DFT results

ordered WS1.5Se0.5 [R3m] was studied in rev-vdW-DF2, where its Voigt–Reuss–Hill shear modulus equals 40.13 GPa, its Hill-averaged Young's modulus equals 97.52 GPa and its ν_VRH equals 0.215. Cl6CrRbV [P312] was studied in GGA-PBEsol, where its Voigt–Reuss–Hill shear modulus equals 9.86 GPa, its Hill-averaged Young's modulus equals 25.70 GPa, its stiffness matrix element C11 equals 47.99 GPa, its stiffness matrix element C12 equals 20.06 GPa, its stiffness matrix element C13 equals 12.47 GPa and its stiffness matrix element C33 equals 24.52 GPa.